DFT results

- HfO2(100) in P4_2/nmc, tetragonal structure, 17.9 Å slab, relaxed in the 1×1 cell, cut between atomic planes 1.79 Å apart, with Hf and O outermost on both sides, for the Hf atom 1.57 Å below the outermost atom: DFT (r2SCAN) (remark: may depend on the slab's thickness) atomic displacement along the outward surface normal from the bulk-truncated position 0.42 Å, lateral atomic relaxation from the bulk-truncated position 0.78 Å, QTAIM atomic charge 2.64 e, minimum Hf-O distance 2.026 Å
- Co in Fm-3m, [011] step on the (100) surface, stepped (3 -1 1) face without reconstruction, monolayer steps, 3.7 Å terrace width, 10-coordinate Co atom counting bonds up to 2.94 Å: DFT-PBEsol atomic shift from the bulk-truncated position perpendicular to the vicinal plane (positive toward the vacuum) 0.05 Å, mean bond strain with respect to the bulk crystal -0.3 %, ε_d − E_F (occupied states only) -2.17 eV, on-site magnetic moment m 1.69 Bohr magnetons